DFT results

- Rh3 adsorbed on NH2-terminated α-cristobalite SiO2(101) with 4.9 groups per nm², lowest-energy structure found, unreacted with the surface: r2SCAN+rVV10 (remark: this method missed its lab check; may include a change of the surface itself; an atom lies within the surface; rests on an intact structure that is metastable against reacting with the surface; the surface is metastable, as it has a lower form) detachment energy of one atom to an isolated adatom 0.41 eV
- 5-atom Mn cluster on the β-Si3N4(10-10) surface terminated by 4.5 NH2 and 4.5 NH per nm², lowest-energy structure found, unreacted with the surface: r2SCAN+rVV10 (remark: this method missed its lab check; may include a change of the surface itself) detachment energy of one atom to an isolated adatom 1.44 eV